Within BLYP, monoclinic Cr5 Na1 Se8 (C2/m) is found to have a highest spin moment of any atom of 2.857 μB. orthorhombic Mg1 O3 V1 (Cmcm) was studied in AM05, where its highest spin moment of any atom equals 0.695 μB. Mo incorporated on the Sn sublattice in LN-type ZnSnO3 (sublattice concentration 1/8) was studied in PBEsol (remark: doubtful: two programs disagree under PBEsol), where its highest spin moment of any atom equals 1.442 μB. Within r2SCAN, Re incorporated on the Mg sublattice in calcium titanate-type MgAl2O4 (sublattice concentration 1/6) (remark: doubtful) is found to have a highest spin moment of any atom of 0.621 μB. A neutral Si vacancy in Ca3SiO5 (P63mc) (36-atom cell) was studied in PBEsol, where its highest spin moment of any atom equals 0.673 μB. Within SCAN+rVV10, orthorhombic Na3 O4 Pu1 (Fmmm) is found to have a highest spin moment of any atom of 3.323 μB. Within r2SCAN, the (100) surface of tetragonal I5 K2 Mn1 (I4mm) (film thickness 4.2 Å) is found to have a highest spin moment of any atom of 4.101 μB. Neutral antisite Mo on the Se sublattice (3-fold site) in Chevrel phase CeMo6Se8 (30-atom supercell) was studied in PBEsol+SOC, where its highest spin moment of any atom equals 0.722 μB and its magnitude of the largest atomic orbital magnetic moment equals 0.603 μB.